Computed values

According to DFT (r2SCAN), tetragonal Nb$_2$NiSn in P4/mmm has a mean Bader basin volume V$_{Bader}$ of Nb of 15.8 Å^3, a mean Bader basin volume V$_{Bader}$ of Ni of 15.1 Å^3 and a mean Bader basin volume V$_{Bader}$ of Sn of 20.1 Å^3. At the DFT (r2SCAN) level, tetragonal MnPd$_6$Cu in P4/mmm shows a mean Bader basin volume V$_{Bader}$ of Mn of 10.7 Å^3, a mean Bader basin volume V$_{Bader}$ of Pd of 15.7 Å^3 and a mean Bader basin volume V$_{Bader}$ of Cu of 11.3 Å^3. At the DFT (r2SCAN) level, orthorhombic Mg$_6$AgZn$_5$ in Cmmm shows a mean Bader basin volume V$_{Bader}$ of Mg of 6.4 Å^3, a mean Bader basin volume V$_{Bader}$ of Ag of 31.0 Å^3 and a mean Bader basin volume V$_{Bader}$ of Zn of 28.1 Å^3. At the DFT (r2SCAN) level, AgMg3Se4 in Pm-3m shows a mean Bader basin volume V$_{Bader}$ of Ag of 17.5 Å^3, a mean Bader basin volume V$_{Bader}$ of Mg of 6.1 Å^3 and a mean Bader basin volume V$_{Bader}$ of Se of 32.1 Å^3. According to DFT (r2SCAN), rhombohedral KCdAsO$_4$ in R$\bar{3}$ has a mean Bader basin volume V$_{Bader}$ of K of 20.8 Å^3, a mean Bader basin volume V$_{Bader}$ of Cd of 13.8 Å^3, a mean Bader basin volume V$_{Bader}$ of As of 8.0 Å^3 and a mean Bader basin volume V$_{Bader}$ of O of 16.4 Å^3. According to r²SCAN+U+rVV10, monoclinic KBiCuCl$_6$ in C2 has a mean Bader basin volume V$_{Bader}$ of K of 21.8 Å^3, a mean Bader basin volume V$_{Bader}$ of Bi of 20.6 Å^3, a mean Bader basin volume V$_{Bader}$ of Cu of 10.9 Å^3 and a mean Bader basin volume V$_{Bader}$ of Cl of 33.0 Å^3. At the DFT (r2SCAN) level, hexagonal CaMn$_6$As$_4$ in P$\bar{6}$m2 shows a mean Bader basin volume V$_{Bader}$ of Ca of 13.3 Å^3, a mean Bader basin volume V$_{Bader}$ of Mn of 13.3 Å^3 and a mean Bader basin volume V$_{Bader}$ of As of 24.3 Å^3. According to DFT (r2SCAN), trigonal Mn$_6$C$_2$N in P$\bar{3}$1m has a mean Bader basin volume V$_{Bader}$ of Mn of 10.6 Å^3, a mean Bader basin volume V$_{Bader}$ of C of 9.5 Å^3 and a mean Bader basin volume V$_{Bader}$ of N of 9.5 Å^3. At the DFT (r2SCAN) level, Ba2YF7 in P21/c shows a mean Bader basin volume V$_{Bader}$ of Ba of 23.1 Å^3, a mean Bader basin volume V$_{Bader}$ of Y of 12.2 Å^3 and a mean Bader basin volume V$_{Bader}$ of F of 15.3 Å^3. According to DFT (r2SCAN), RbGeF5 in P4/mmm has a mean Bader basin volume V$_{Bader}$ of Rb of 25.7 Å^3, a mean Bader basin volume V$_{Bader}$ of Ge of 5.5 Å^3 and a mean Bader basin volume V$_{Bader}$ of F of 15.6 Å^3. According to DFT (r2SCAN), tetragonal Cs$_2$BaP$_4$O$_{12}$ in I$\bar{4}$ has a mean Bader basin volume V$_{Bader}$ of Cs of 34.6 Å^3, a mean Bader basin volume V$_{Bader}$ of Ba of 24.1 Å^3, a mean Bader basin volume V$_{Bader}$ of P of 3.0 Å^3 and a mean Bader basin volume V$_{Bader}$ of O of 17.4 Å^3. At the DFT (r2SCAN) level, monoclinic Zn$_3$In$_2$O$_6$ in P2$_1$/m shows a mean Bader basin volume V$_{Bader}$ of Zn of 10.3 Å^3, a mean Bader basin volume V$_{Bader}$ of In of 12.9 Å^3 and a mean Bader basin volume V$_{Bader}$ of O of 13.5 Å^3. At the DFT (r2SCAN) level, orthorhombic La$_2$NiAu$_3$ in Pmm2 shows a mean Bader basin volume V$_{Bader}$ of La of 21.8 Å^3, a mean Bader basin volume V$_{Bader}$ of Ni of 17.7 Å^3 and a mean Bader basin volume V$_{Bader}$ of Au of 26.3 Å^3. At the r²SCAN+rVV10 level, C3H9Cl2CuNO2 in P21/c shows a mean Bader basin volume V$_{Bader}$ of N of 10.5 Å^3, a mean Bader basin volume V$_{Bader}$ of H of 5.3 Å^3, a mean Bader basin volume V$_{Bader}$ of Cu of 10.8 Å^3, a mean Bader basin volume V$_{Bader}$ of C of 8.6 Å^3, a mean Bader basin volume V$_{Bader}$ of O of 15.8 Å^3 and a mean Bader basin volume V$_{Bader}$ of Cl of 29.6 Å^3. According to DFT (r2SCAN), V3MoS6 in P6322 has a mean Bader basin volume V$_{Bader}$ of Mo of 13.7 Å^3, a mean Bader basin volume V$_{Bader}$ of V of 9.3 Å^3 and a mean Bader basin volume V$_{Bader}$ of S of 20.1 Å^3. According to DFT (r2SCAN), trigonal Tm$_2$O$_2$S in P$\bar{3}$m1 has a mean Bader basin volume V$_{Bader}$ of Tm of 12.8 Å^3, a mean Bader basin volume V$_{Bader}$ of O of 13.4 Å^3 and a mean Bader basin volume V$_{Bader}$ of S of 25.2 Å^3.